Computed values

With DD-RSH-CAM with spin-orbit coupling, we obtain for cesium magnesium sulfide (Cs₄MgS₃) in P1̄, No. 2 a calculated DD-RSH-CAM minimum direct gap minus fundamental gap of 0.04 eV. With DD-RSH-CAM with spin-orbit coupling, we obtain for Bi12SnO20 in I23 a calculated DD-RSH-CAM minimum direct gap minus fundamental gap of 0.26 eV.